HSE06 gives V_O + F near the interface of a-Al2O3 on a-InGaZn4O7 (a-InGaZn4O7 side of interface 1, d = 6.4 Å) (remark: one site in one model; a lower structure may be missing; not checked against measurements) a binding energy (positive if bound) relative to interstitial F 7.0 Å into the amorphous InGaZn4O7 (Fermi level at the VBM of amorphous InGaZn4O7) of 1.40 eV.